Simulation summary

| Crystal | Space group | Functional | Result | experiment |
|---|---|---|---|---|
| AgMgLa | #189 | revTPSS | ρ$_{calc}$ 5.88 g/cc; DOS at E$_F$ 1.01 per eV per atom | - |
| NpY$_2$S$_3$ | #139 | r2SCAN meta-GGA | ρ$_{calc}$ 6.57 g/cc; energy relative to the most stable decomposition products 1 meV per atom; E$_{coh}$ 5.78 eV/atom; DOS at E$_F$ 0.54 per eV per atom | - |
| Ti$_5$B$_6$ | #65 | r2SCAN meta-GGA | ρ$_{calc}$ 4.59 g/cc; energy relative to the most stable decomposition products 3 meV per atom; E$_{coh}$ 6.44 eV/atom; DOS at E$_F$ 0.36 per eV per atom | - |
| Pt$_9$Mn$_2$Ta | #123 | r2SCAN meta-GGA | ρ$_{calc}$ 18.61 g/cc; energy relative to the most stable decomposition products 16 meV per atom; E$_{coh}$ 6.08 eV/atom; DOS at E$_F$ 0.71 per eV per atom | - |
| Li2CdO2 | P-3m1 | r2SCAN meta-GGA | ρ$_{calc}$ 5.19 g/cc; energy relative to the most stable decomposition products -2 meV per atom; E$_{coh}$ 3.66 eV/atom | - |
| Co$_2$C | #58 | r2SCAN meta-GGA | ρ$_{calc}$ 7.98 g/cc; energy relative to the most stable decomposition products 251 meV per atom; E$_{coh}$ 5.44 eV/atom; DOS at E$_F$ 0.46 per eV per atom | density 7.76 g/cm³ |
| GaAsO$_4$·H$_2$O | #2 | r2SCAN meta-GGA | ρ$_{calc}$ 4.37 g/cc; energy relative to the most stable decomposition products -7 meV per atom; E$_{coh}$ 4.15 eV/atom | - |
| Ru$_3$Sc$_5$ | #193 | DFT (PBEsol) | ρ$_{calc}$ 6.00 g/cc; energy relative to the most stable decomposition products 72 meV per atom; DOS at E$_F$ 0.72 per eV per atom | - |
| CoAl6 | Cmcm | r2SCAN meta-GGA | ρ$_{calc}$ 3.57 g/cc; energy relative to the most stable decomposition products 59 meV per atom; E$_{coh}$ 3.92 eV/atom; DOS at E$_F$ 0.42 per eV per atom | - |
| CaSb$_2$Te$_4$ | #166 | r2SCAN+rVV10 | ρ$_{calc}$ 5.72 g/cc; energy relative to the most stable decomposition products 39 meV per atom; E$_{coh}$ 3.15 eV/atom | - |
| NaI$_3$O$_8$ | #81 | r2SCAN meta-GGA | ρ$_{calc}$ 4.61 g/cc; energy relative to the most stable decomposition products -16 meV per atom; E$_{coh}$ 2.84 eV/atom | - |
| Ga$_2$CoMn$_3$V$_2$ | #160 | r2SCAN meta-GGA | ρ$_{calc}$ 7.22 g/cc; energy relative to the most stable decomposition products 71 meV per atom; E$_{coh}$ 3.92 eV/atom; DOS at E$_F$ 0.45 per eV per atom | - |
| CuAgI$_2$ | #122 | r2SCAN meta-GGA | ρ$_{calc}$ 5.67 g/cc; energy relative to the most stable decomposition products 16 meV per atom; E$_{coh}$ 2.57 eV/atom | - |
| NaNbO2 | P63/mmc | r2SCAN meta-GGA | ρ$_{calc}$ 5.65 g/cc; energy relative to the most stable decomposition products -90 meV per atom; E$_{coh}$ 5.76 eV/atom | - |
| InSiS$_3$ | #1 | r2SCAN meta-GGA | ρ$_{calc}$ 3.25 g/cc; energy relative to the most stable decomposition products 27 meV per atom; E$_{coh}$ 3.90 eV/atom | - |
| SnPb$_3$Te$_4$ | #123 | r2SCAN+rVV10 | ρ$_{calc}$ 7.73 g/cc; energy relative to the most stable decomposition products 5 meV per atom; E$_{coh}$ 3.28 eV/atom | - |
| Hf2CuN | Cmcm | r2SCAN meta-GGA | ρ$_{calc}$ 12.55 g/cc; energy relative to the most stable decomposition products 44 meV per atom; E$_{coh}$ 6.40 eV/atom; DOS at E$_F$ 0.35 per eV per atom | - |
| Ag$_3$Cl$_2$F | #139 | r2SCAN meta-GGA | ρ$_{calc}$ 5.94 g/cc; energy relative to the most stable decomposition products 15 meV per atom; E$_{coh}$ 2.81 eV/atom | - |
| Th$_2$C$_2$Sb | #12 | r2SCAN meta-GGA | ρ$_{calc}$ 9.20 g/cc; energy relative to the most stable decomposition products 9 meV per atom; E$_{coh}$ 6.65 eV/atom; DOS at E$_F$ 0.32 per eV per atom | - |
| MoHfSb$_4$ | #8 | HSEsol | ρ$_{calc}$ 9.54 g/cc; energy relative to the most stable decomposition products -3 meV per atom | - |
| elpasolite GaKRb$_2$F$_6$ | - | r2SCAN meta-GGA | ρ$_{calc}$ 3.85 g/cc; energy relative to the most stable decomposition products -16 meV per atom; E$_{coh}$ 4.11 eV/atom | - |
| RhNi$_2$Ti | #123 | r2SCAN meta-GGA | ρ$_{calc}$ 9.03 g/cc; energy relative to the most stable decomposition products -13 meV per atom; E$_{coh}$ 5.41 eV/atom; DOS at E$_F$ 0.46 per eV per atom | - |
| ZrTe | #187 | r2SCAN meta-GGA | ρ$_{calc}$ 7.46 g/cc; energy relative to the most stable decomposition products -24 meV per atom; DOS at E$_F$ 0.13 per eV per atom | - |
| Nb$_2$ZrC$_2$ | #15 | DFT (PBEsol) | ρ$_{calc}$ 7.38 g/cc; energy relative to the most stable decomposition products 61 meV per atom; DOS at E$_F$ 0.48 per eV per atom | - |
| YIrGe2 | Immm | r2SCAN meta-GGA | ρ$_{calc}$ 9.34 g/cc; energy relative to the most stable decomposition products -29 meV per atom; E$_{coh}$ 5.63 eV/atom; DOS at E$_F$ 0.29 per eV per atom | - |
| LaCo3GeC | P6/mmm | r2SCAN meta-GGA | ρ$_{calc}$ 8.50 g/cc; energy relative to the most stable decomposition products 134 meV per atom; E$_{coh}$ 5.13 eV/atom; DOS at E$_F$ 0.27 per eV per atom | - |
| ZrGe2O6 | P42/mnm | r2SCAN meta-GGA | ρ$_{calc}$ 5.85 g/cc; energy relative to the most stable decomposition products 124 meV per atom; E$_{coh}$ 5.74 eV/atom | - |
| CoSr$_2$Ge$_2$O$_7$ | #15 | r2SCAN+U | ρ$_{calc}$ 4.65 g/cc; energy relative to the most stable decomposition products 38 meV per atom | - |
| Li6O(AsO4)Br | F-43m | r2SCAN meta-GGA | ρ$_{calc}$ 3.07 g/cc; energy relative to the most stable decomposition products 10 meV per atom; E$_{coh}$ 4.14 eV/atom | - |
| Ga$_2$MgSiN$_4$ | #121 | r2SCAN meta-GGA | ρ$_{calc}$ 4.69 g/cc; energy relative to the most stable decomposition products 29 meV per atom; E$_{coh}$ 4.87 eV/atom | - |
| CrRb$_2$F$_6$ | #139 | r2SCAN meta-GGA | ρ$_{calc}$ 3.66 g/cc; energy relative to the most stable decomposition products 6 meV per atom; E$_{coh}$ 4.17 eV/atom | - |
| HgCs$_2$Se$_2$ | #55 | r2SCAN+rVV10 | ρ$_{calc}$ 5.19 g/cc; energy relative to the most stable decomposition products -37 meV per atom; E$_{coh}$ 2.59 eV/atom | - |